Calculations on pyrite-type palladium disulfide with r²SCAN yield a D(E) averaged from about 0.4 eV below to about 0.4 eV above EF of 0.555 states/eV per atom.
Calculations on a (111) slab of copper (~8 Å thick, outermost Cu replaced by Pd) with GGA-PBE (remark: doubtful) yield a workfunction of 5.08 eV.
Calculations on the GaAlNP(112̄0) surface in #156 (8.6 Å thin film) with RPBE (remark: doubtful: it includes the strain energy of another functional's geometry) yield a specific surface energy of 0.05 J/m2.
With MS2, we obtain for CSiO4 in P321 (remark: doubtful: it includes the strain energy of another functional's geometry) a formation energy from the elements of -1.54 eV/atom.